DFT results

formula & space group & system & theory & remark & highest zone-center phonon [cm⁻¹] & measured \\
\hline
orthorhombic AgCs$_{2}$As & Cmcm, No. 63 & - & PBEsol & without LO-TO splitting & 220 & - \\
trigonal Ti$_{3}$S$_{2}$Se$_{4}$ & P$\bar{3}$m1, No. 164 & - & LDA & without LO-TO splitting & 373 & - \\
tetragonal Pt$_{2}$CaP$_{4}$ & I4/mmm, No. 139 & - & PBEsol & without LO-TO splitting & 565 & - \\
hexagonal MgSnSe$_{2}$ & P6$_{3}$mc, No. 186 & -0.8% uniaxial strain along [1-100] & r2SCAN+rVV10 & without LO-TO splitting & 307 & - \\
Mg4CuZn & I422 & - & PET-OMat-S (machine-learned potential) & without LO-TO splitting & 256 & - \\
SrCaAuSb & F-43m & - & r2SCAN & without LO-TO splitting & 149 & - \\
BC8 Si & - & +1.5% biaxial strain in the (110) plane & PBEsol & without LO-TO splitting & 443 & unstrained Si (diamond, Fd-3m): highest zone-centre phonon = 521 cm⁻¹ (Raman scattering) \\
tetragonal Hg$_{2}$SiGeP$_{4}$ & I$\bar{4}$, No. 82 & - & LDA & without LO-TO splitting & 465 & - \\